At the r²SCAN+rVV10 level, Br4Cl2Pb3 in #164 shows a volume of 33.1 Å³ per atom. At the LDA level, ordered HgSnS1.5Te0.5 in #8 shows a calculated band gap of 0.00 eV.